First-principles data

Calculations on La–VO pair (threefold O site) in polar-phase HfO2 for Δμ(O) = −3.8 eV with r²SCAN (Freysoldt) (remark: Fermi level 2 eV below the conduction edge) yield a ΔEf of 2.36 eV.